Nd2Ta2O7Cl2 [C2/m, no. 12], calculated at 300 K; r2SCAN; 50% thermal conductivity accumulation frequency: 67 cm⁻¹; 90% thermal conductivity accumulation frequency: 223 cm⁻¹
Sr2Mn2O5 [Pbam, no. 55], calculated at 300 K; r²SCAN+U; 50% thermal conductivity accumulation frequency: 77 cm⁻¹; 90% thermal conductivity accumulation frequency: 258 cm⁻¹
GaCr3HfSe8 [R3m, no. 160], calculated at 300 K; r2SCAN; 50% thermal conductivity accumulation frequency: 33 cm⁻¹; 90% thermal conductivity accumulation frequency: 74 cm⁻¹
alpha-osmium tetraphosphide, calculated at 600 K; r2SCAN; 50% thermal conductivity accumulation frequency: 70 cm⁻¹; 90% thermal conductivity accumulation frequency: 161 cm⁻¹
MgMnTeO6 [P-31c], at 600 K; r²SCAN+U; 50% thermal conductivity accumulation frequency: 95 cm⁻¹; 90% thermal conductivity accumulation frequency: 196 cm⁻¹
indium manganite [P63cm, no. 185], calculated at 300 K; r²SCAN+U; 50% thermal conductivity accumulation frequency: 59 cm⁻¹; 90% thermal conductivity accumulation frequency: 176 cm⁻¹
AIS [R-3m, no. 166], calculated at 300 K; r2SCAN; 50% thermal conductivity accumulation frequency: 59 cm⁻¹; 90% thermal conductivity accumulation frequency: 155 cm⁻¹
inverse spinel magnesium indium oxide [Imma, no. 74], calculated at 600 K; r2SCAN; 50% thermal conductivity accumulation frequency: 58 cm⁻¹; 90% thermal conductivity accumulation frequency: 165 cm⁻¹
CdZnTe2 [Cm], at 300 K; r²SCAN+rVV10; 50% thermal conductivity accumulation frequency: 25 cm⁻¹; 90% thermal conductivity accumulation frequency: 69 cm⁻¹
SrCaMgAsP [Cmc21, no. 36], calculated at 300 K; r²SCAN+rVV10; 50% thermal conductivity accumulation frequency: 49 cm⁻¹; 90% thermal conductivity accumulation frequency: 145 cm⁻¹
Na4P2S6 [C2/m], at 300 K; r2SCAN; 50% thermal conductivity accumulation frequency: 46 cm⁻¹; 90% thermal conductivity accumulation frequency: 147 cm⁻¹
BaCdAsF [P4/nmm, no. 129], calculated at 300 K; r2SCAN; 50% thermal conductivity accumulation frequency: 39 cm⁻¹; 90% thermal conductivity accumulation frequency: 89 cm⁻¹
molybdenite (molybdenum(IV) sulfide) [P63/mmc, no. 194], calculated at 300 K; r²SCAN+rVV10; 50% thermal conductivity accumulation frequency: 105 cm⁻¹; 90% thermal conductivity accumulation frequency: 167 cm⁻¹
RbLa2NbO6 [C2/m, no. 12], calculated at 600 K; r2SCAN; 50% thermal conductivity accumulation frequency: 51 cm⁻¹; 90% thermal conductivity accumulation frequency: 236 cm⁻¹
NaFeGe2O6 [C2/c, no. 15], calculated at 300 K; r²SCAN+U; 50% thermal conductivity accumulation frequency: 64 cm⁻¹; 90% thermal conductivity accumulation frequency: 206 cm⁻¹
Zn2Ge3O8 [P4332, no. 212], calculated at 600 K; r2SCAN; 50% thermal conductivity accumulation frequency: 47 cm⁻¹; 90% thermal conductivity accumulation frequency: 95 cm⁻¹